With PBEsol, we obtain for LaRhAs (#109) (under biaxial strain of -1.5% in the (001) plane) a lowest q = 0 optical phonon frequency ν_opt (minus sign if imaginary) of 69.72 1/cm.

With rev-vdW-DF2, we obtain for 3R-MoSe2 (ε_[11-20] = -0.75%, uniaxial) a lowest q = 0 optical phonon frequency ν_opt (minus sign if imaginary) of 165.1 1/cm.

With PBEsol, we obtain for BaSWO6 (#143) a lowest q = 0 optical phonon frequency ν_opt (minus sign if imaginary) of 62.53 1/cm, a mean electronic dielectric constant ε_∞ of 3.523, a directionally averaged long-wavelength refractive index of 1.877 and a birefringence Δn (n_e − n_o) of -0.256.

With r2SCAN, we obtain for Cd2Zn3S2Te3 (#160) (under biaxial strain of +0.8% in the (0001) plane) a lowest q = 0 optical phonon frequency ν_opt (minus sign if imaginary) of 25.41 1/cm.

With optB88-vdW, we obtain for NbWSe2Te2 (P-6m2) a lowest q = 0 optical phonon frequency ν_opt (minus sign if imaginary) of 20.64 1/cm.

Calculations on Sr2RuAlO6 (Fm-3m) (+1.5% biaxial strain in the (001) plane) with MACE-MPA-0 (machine-learned potential) (remark: not the ground state) yield a lowest q = 0 optical phonon frequency ν_opt (minus sign if imaginary) of -52.95 1/cm.

Calculations on TaMoRu3Rh3 (#187) with PET-OMAD-S (machine-learned potential) yield a lowest q = 0 optical phonon frequency ν_opt (minus sign if imaginary) of 107.6 1/cm.

With r2SCAN, we obtain for NiPt (#166) (remark: doubtful: the result may have an error that comes from the set-up or the analysis) a lowest q = 0 optical phonon frequency ν_opt (minus sign if imaginary) of 16.94 1/cm.